Calculations on tetragonal Ga₂AlP₂Sb (I4̄m2) (at p = 3 GPa) with r²SCAN yield a relative change in volume ΔV/V0 of -3.614 %.
Calculations on orthorhombic Bi₂WO₆ (bismuth tungstate) (Aea2) (at p = 2 GPa) with r²SCAN yield a relative change in volume ΔV/V0 of -2.615 %.
Calculations on rhombohedral Ba₃V₂O₈ (barium orthovanadate) (R3̄m) (at p = 4 GPa) with r²SCAN yield a relative change in volume ΔV/V0 of -4.467 %.
With HSE06+D3, we obtain for hexagonal BCl₃ (boron trichloride) (P6₃/m) (at p = 1 GPa) a relative change in volume ΔV/V0 of -13.89 %.
With r²SCAN, we obtain for rhombohedral GaAl₄N₅ (R3m) (at p = 8 GPa) a relative change in volume ΔV/V0 of -3.501 %.
Calculations on tetragonal In₂GaAsSb₂ (P4̄m2) (at p = 2 GPa) with r²SCAN yield a relative change in volume ΔV/V0 of -3.659 %.
Calculations on trigonal ZrSn₂S₄Se₂ (P3m1) (at p = 3 GPa) with r²SCAN+D3(BJ) yield a relative change in volume ΔV/V0 of -7.377 %.
With r²SCAN, we obtain for rhombohedral MgHg₃ZnTe₅ (R3m) (at p = 3 GPa) a relative change in volume ΔV/V0 of -6.116 %.